First-principles data

We ran HSE06 on the S(2p3/2) photoemission peak of ordered GeSe0.75S0.25 (space group P-1, #2) and found that its binding energy from the valence band top is 161.13 eV. We ran HSE06 on the Se 3d5/2 core level of BiSe2 (space group C2/m) and found that its binding energy from the valence band top is 52.82 eV. When the C(1s) photoemission peak of tetraboron carbide (space group Cm, #8) is calculated with HSE06, the binding energy from the valence band top is 281.72 eV. We ran HSE06 on the Bi(4f7/2) photoemission peak of stibnite-type bismuth sulphide and found that its binding energy from the valence band top is 155.75 eV. When the O(1s) photoemission peak of AlGaAg2O4 (space group P-3m1, #164) is calculated with HSE06, the binding energy from the valence band top is 527.88 eV. When the O(1s) photoemission peak of m-zirconium(IV) oxide (reference: IrO2, in space group 136) is calculated with r2SCAN, the binding energy from the valence band top is 527.89 eV, the binding energy shift is -2.11 eV, the initial state part of the shift is -3.60 eV and the screening part of the shift is 1.48 eV. We ran r2SCAN on the P(2p) photoemission peak of tantalum oxide phosphate (space group Pnma, #62) (reference: CoP, in space group 62) and found that its binding energy from the valence band top is 131.34 eV, its binding energy shift is 1.84 eV, its initial state part of the shift is -0.73 eV and its screening part of the shift is 2.57 eV. When the S(2p) photoemission peak of Sc2SeS2 (space group Immm, #71) (reference: 2H-TaS2, in space group 194) is calculated with r2SCAN, the binding energy from the valence band top is 160.38 eV, the binding energy shift is -0.43 eV, the initial state part of the shift is -1.01 eV and the screening part of the shift is 0.58 eV. We ran HSE06 on the O 1s core level of BaNb2O6 (space group C2221) and found that its binding energy from the valence band top is 526.24 eV. When the Ga(2p) photoemission peak of CuPt-ordered Ga0.5Al0.5As (reference: gallium, in space group 64) is calculated with r2SCAN, the binding energy from the valence band top is 1116.51 eV, the binding energy shift is 0.11 eV, the initial state part of the shift is -0.52 eV and the screening part of the shift is 0.63 eV. When the Si(2p3/2) photoemission peak of wurtzite-stannite MgCu2SiS4 is calculated with HSE06, the binding energy from the valence band top is 100.61 eV. We ran HSE06 on the N(1s) photoemission peak of orthorhombic magnesium silicon nitride and found that its binding energy from the valence band top is 394.17 eV. We ran HSE06 on the Ta 4f7/2 core level of Li4Ta3NbO12 (space group R3) and found that its binding energy from the valence band top is 22.35 eV. When the S(2p) photoemission peak of Be2ZnS3 (space group Fdd2, #43) (reference: 2H-TaS2, in space group 194) is calculated with r2SCAN, the binding energy from the valence band top is 160.97 eV, the binding energy shift is 0.16 eV, the initial state part of the shift is -0.89 eV and the screening part of the shift is 1.05 eV. We ran HSE06 on the Se(3d5/2) photoemission peak of GeSe2O6 (space group P21/c, #14) and found that its binding energy from the valence band top is 55.48 eV. When the Bi(4f7/2) photoemission peak of bismuth copper selenium oxide (space group P4/nmm, #129) is calculated with HSE06, the binding energy from the valence band top is 157.10 eV.